hydroxylated monoclinic HfO2(-111), with 2.3 terminal OH and 2.3 bridging OH per nm², C atom (in C4H13HfN2; bonded to 3 H and N; one of 4 alike) of the adsorbed product of the step O-Hf(NMe2)3* → O-HfH(NMe2)2* + MeN=CH2 (earlier: Hf(NMe2)4 binds at O-H and loses NMe2 as HNMe2), coverage 0.76 per nm² by HSE06 ΔSCF on r2SCAN+rVV10 geometries (remark: not checked against measurements; the product may have lower forms) → core-level C 1s binding-energy shift (relative to C bonded to 3 H and N in gaseous Hf(NMe2)4, a mean over 8 such atoms) -0.26 eV
(0001) face of low quartz (α-SiO2), terminated by geminal silanols at 9.7 per nm², C atom (in a molecule with no bond to the surface; bonded to 2 O and C) of intact adsorbed acetic acid, surface coverage 0.70 nm⁻² by HSE06 ΔSCF on r2SCAN+rVV10 geometries (remark: not checked against measurements; less sure, as electrons probably drifted into a level that the hole pulls down) → core-level C 1s binding-energy shift (relative to C bonded to 2 O and C in gaseous AcOH) 0.39 eV
Si(100)-(2×1):Br with Br–Si–Si–Br dimers, C atom (in CH3; bonded to 3 H, and to Si of the surface) of reacted AlMe2Cl (split into CH3AlBrCl (with Br from the slab, with no bond to the surface) and CH3 (on Si)), surface coverage 0.85 nm⁻² by r2SCAN ΔSCF on r2SCAN+rVV10 geometries (remark: not checked against measurements; other products may be lower) → core-level C 1s binding-energy shift (relative to C bonded to 3 H and Al in gaseous AlMe2Cl) -1.28 eV, initial-state part of the C 1s shift (relative to C bonded to 3 H and Al in gaseous AlMe2Cl) 0.80 eV, final-state (screening) part of the C 1s shift (relative to C bonded to 3 H and Al in gaseous AlMe2Cl) -2.08 eV
clean C54-TiSi2(001), C atom (bonded to 3 H and C; one of 6 alike) of intact adsorbed SiH2(NHtBu)2, surface coverage 0.64 nm⁻² by PBEsol ΔSCF on r2SCAN+rVV10 geometries (remark: not checked against measurements; the thin slab distorts; the surface is metastable, as it has a lower form; at best metastable, as a reacted form is lower; the hole is probably overscreened in this small cell) → core-level C 1s binding-energy shift (relative to C bonded to 3 H and C in gaseous SiH2(NHtBu)2, after adding the adsorbate-free surface's work function) -0.96 eV
adsorbate-free Ni(111), C atom (in C6H5CoO; bonded to O and Co, and to 3 Ni of the surface) of the adsorbed product of the step CoCp(CO)2 → Co(C5H5)(CO)* + CO*, surface coverage 1.20 nm⁻² by RPBE ΔSCF on r2SCAN+rVV10 geometries (remark: not checked against measurements; the product may have lower forms) → core-level C 1s binding-energy shift (relative to C bonded to O and Co in gaseous CoCp(CO)2, after adding the adsorbate-free surface's work function) -2.44 eV
SiO2 on polar 4H-SiC surfaces, C atom (bonded to 1 H at 1.09 Å and 3 Si at 1.86 to 1.87 Å; bonded to the added H; 3.9 Å into the 4H-SiC from the interface at the Si face (0001) of 4H-SiC) at a Si vacancy with added 2 H (charge 0; 3.0 Å into the 4H-SiC from the interface at the Si face (0001) of 4H-SiC) in a stack by r2SCAN ΔSCF on HSE06 geometries (remark: atoms' shifts narrowly missed their lab check; one small model of the interface) → core-level C 1s binding-energy shift (relative to the mean line inside the 4H-SiC without the defect) 0.01 eV
amorphous Al2O3 with 7.2 F per nm², C atom (bonded to 2 H, C and Ga, and to Al of the surface) of intact adsorbed GaEt3, coverage 0.90 per nm² by HSE06 ΔSCF on r2SCAN+rVV10 geometries (remark: not checked against measurements; one small patch, and a learned potential made the glass; the surface is metastable, as it has a lower form; a bond of the surface opens) → core-level C 1s binding-energy shift (relative to C bonded to 2 H, C and Ga in gaseous GaEt3) 1.20 eV
amorphous Si3N4 with NH2 and NH surface densities of 4.3 and 4.3 nm⁻², respectively, C atom (in C5HF6O2, which has no bond to the surface; bonded to 3 F and C; one of 2 alike) of reacted hexafluoroacetylacetone (enol) (split into C5HF6O2 (with no bond to the surface) and H (on N)), surface coverage 0.86 nm⁻² by HSE06 ΔSCF on r2SCAN+rVV10 geometries (remark: not checked against measurements; one small patch, and a learned potential made the glass; the surface is metastable, as it has a lower form; other products may be lower) → core-level C 1s binding-energy shift (relative to C bonded to 3 F and C in gaseous Hhfac, a mean over 2 such atoms) -2.83 eV
adsorbate-free Ru(0001), C atom (bonded to H, 2 C and Hf, and to Ru of the surface) of intact adsorbed Hf(MeCp)2Me(OMe), surface coverage 0.63 nm⁻² by r2SCAN ΔSCF on r2SCAN+rVV10 geometries (remark: not checked against measurements; partly dissociated, with a bond stretched by over 18%; at best metastable, as a reacted form is lower) → core-level C 1s binding-energy shift (relative to C bonded to H, 2 C and Hf in gaseous Hf(MeCp)2Me(OMe), a mean over 4 such atoms, after adding the adsorbate-free surface's work function) -0.17 eV, initial-state part of the C 1s shift (relative to C bonded to H, 2 C and Hf in gaseous Hf(MeCp)2Me(OMe), a mean over 4 such atoms, after adding the adsorbate-free surface's work function) 2.06 eV, final-state (screening) part of the C 1s shift (relative to C bonded to H, 2 C and Hf in gaseous Hf(MeCp)2Me(OMe), a mean over 4 such atoms, after adding the adsorbate-free surface's work function) -2.23 eV
clean Ge(100)-p(2×2) surface with asymmetric dimers, C atom (bonded to 3 H and Si; one of 3 alike) of intact adsorbed SiMe3(NMe2), surface coverage 0.78 nm⁻² by r2SCAN ΔSCF on r2SCAN+rVV10 geometries (remark: not checked against measurements) → core-level C 1s binding-energy shift (relative to C bonded to 3 H and Si in gaseous SiMe3(NMe2)) -0.18 eV
adsorbate-free Cu(111), C atom (in C2H5N; bonded to 3 H and N) of the adsorbed product of the step NMe2* → MeN=CH2* + H* (earlier: NMe2 is adsorbed alone), surface coverage 1.14 nm⁻² by PBEsol ΔSCF on r2SCAN+rVV10 geometries (remark: not checked against measurements; the product may have lower forms) → core-level C 1s binding-energy shift (relative to C bonded to 3 H and N in gaseous HNMe2, after adding the adsorbate-free surface's work function) -0.63 eV
Ir(111), with a quarter layer of O in fcc hollows (2×2), C atom (in C7H9; bonded to H and 2 C, and to Ir of the surface; one of 2 alike) of the adsorbed product of the step Ru(EtCp)2 → Ru(EtCp)* + EtCp*, coverage 0.98 per nm² by RPBE ΔSCF on r2SCAN+rVV10 geometries (remark: not checked against measurements; the product may have lower forms) → core-level C 1s binding-energy shift (relative to C bonded to H, 2 C and Ru in gaseous Ru(EtCp)2, the lower in binding energy of 2 such, after adding the adsorbate-free surface's work function) -0.51 eV
partially F-terminated AlN(0001) (three F to every four top Al atoms), C atom (in C2H6Ga; bonded to 3 H and Ga, and to Al of the surface) of reacted GaMe3 (split into C2H6Ga (on Al and F) and CH3 (on Al)), surface coverage 1.00 nm⁻² by PBEsol ΔSCF on r2SCAN+rVV10 geometries (remark: not checked against measurements; the slab has an unscreened polarization field; other products may be lower) → core-level C 1s binding-energy shift (relative to C bonded to 3 H and Ga in gaseous GaMe3) 0.84 eV